| Formula | Space group | Case | Theory | net spin moment [μB per atom] |
|---|---|---|---|---|
| PtCo2Ni | P3m1, no. 156 | -0.8% uniaxial strain parallel to [1-100] | DFT (PBE) | 1.1 |
| Na4VSiF12 | R-3m, no. 166 | - | optB86b-vdW | 0.1 |
| CrTiCN | Pmmm | - | DFT (PBE) | 0.0 |
| Lu3Co3Ga8 | Immm, no. 71 | - | DFT (PBE) | 0.0 |